Simulation summary

At the MACE-MPA-0 (machine-learned potential) level, MnTiO3 [R3c] (+3% biaxial strain in the (0001) plane, other dimensions held) shows a strain-induced change in total energy of 23.99 meV atom⁻¹ and an average in-plane normal stress (+ tensile, − compressive) of 10.44 GPa. According to PET-OMAD-S (machine-learned potential), Zr4As5P3 [Pm] (+0.75% shear strain between [010] and [100]) has a strain-induced change in total energy of 0.369 meV atom⁻¹ and a shearing stress (τ) of 0.865 GPa. At the RPBE level, tetragonal ZrO2 (+2.4% uniaxial strain along [001], other dimensions held) shows a strain-induced change in total energy of 4.067 meV atom⁻¹ and a uniaxial stress σ (positive in tension) of 4.387 GPa. According to Vashishta (force field), WZ InP (+3.6% uniaxial strain along [0001], other dimensions held) has a strain-induced change in total energy of 13.43 meV atom⁻¹ and a uniaxial stress σ (positive in tension) of 4.528 GPa. According to rev-vdW-DF2, Sn3GeO4 [Cm] (+2% uniaxial strain along [001], other dimensions held) has a strain-induced change in total energy of 0.377 meV atom⁻¹ and a uniaxial stress σ (positive in tension) of 0.628 GPa. According to PET-OMat-S (machine-learned potential), MgZnSi2N4 [Pc] (+2.4% uniaxial strain along [010]) has a strain-induced change in total energy of 5.318 meV atom⁻¹ and a uniaxial stress σ (positive in tension) of 6.667 GPa. According to PET-OMat-S (machine-learned potential), RuCuAg [I4mm] (+1.5% biaxial strain in the (110) plane, other dimensions held) has a strain-induced change in total energy of 6.083 meV atom⁻¹ and an average in-plane normal stress (+ tensile, − compressive) of 4.273 GPa. According to rigid-ion Morse (force field), Sn2SiGeO8 [Pmmm] (+2% biaxial strain in the (001) plane) has a strain-induced change in total energy of 14.21 meV atom⁻¹ and an average in-plane normal stress (+ tensile, − compressive) of 10.51 GPa. According to PET-OMat-S (machine-learned potential), Ba2AlTaO6 [P4/mmm] (-1% biaxial strain in the (100) plane) has a strain-induced change in total energy of 2.446 meV atom⁻¹ and an average in-plane normal stress (+ tensile, − compressive) of -3.038 GPa. According to MACE-MPA-0 (machine-learned potential), Sc3Co2Ge3 [Cmcm] (+2% biaxial strain in the (001) plane) has a strain-induced change in total energy of 7.099 meV atom⁻¹ and an average in-plane normal stress (+ tensile, − compressive) of 3.358 GPa. According to MACE-MPA-0 (machine-learned potential), TiSiC2 [R3m] (-0.8% uniaxial strain along [11-20]) has a strain-induced change in total energy of 0.381 meV atom⁻¹ and a uniaxial stress σ (positive in tension) of -1.343 GPa. According to MACE-MPA-0 (machine-learned potential), Zn3S2Se [Imm2] (-3% biaxial strain in the (010) plane) has a strain-induced change in total energy of 15.31 meV atom⁻¹ and an average in-plane normal stress (+ tensile, − compressive) of -3.875 GPa.